Simulation summary

Compound; Symmetry; Theory; Remark; Conduction-band effective mass [m_0]
NaSrSeCl; R3m; DFT (PBEsol); -; 0.31
Al4GaP3Se3; Pmm2; HSEsol; -; 0.37
Ga3AlAs2Sb2; Pmm2; DFT (r2SCAN); doubtful; 0.14
AlGa3GeSb2Te; Cm; DFT (PBEsol); doubtful: the gap is so narrow that the bands may be inverted; 0.12